Simulation summary

a free-standing (101) film of 8 cation layers cut from polar orthorhombic (Pca21) Hf0.5Zr0.5O2, polar axis c, Hf and Zr in alternate planes, with 2 × (F⁻ added on the positive face and O replaced by F on the negative face) per 37 Å² cell
functional: one-shot HSE06 on r2SCAN+rVV10 orbitals and geometries
remark: not checked against measurements; includes the effect of the field from its faces' net charge; the bare film is only metastable; it may have no barrier to the lower form; only metastable
total-energy change from the pristine slab per charge pair introduced at the surfaces, with HF as reactant and H2O as product (negative = exothermic): -2.470 eV

freestanding (101)-oriented ZrO2 thin film 8 cation layers thick, cut from the ferroelectric orthorhombic Pca2_1 phase, polar axis [001], HCl-covered surfaces (3 HCl/37 Å² each)
functional: LDA on r2SCAN+rVV10 geometries
remark: not checked against measurements; includes the effect of the field from its faces' net charge; the bare film is only metastable; it may have no barrier to the lower form; only metastable
adsorption energy per HCl relative to the bare film (negative if favorable): -1.756 eV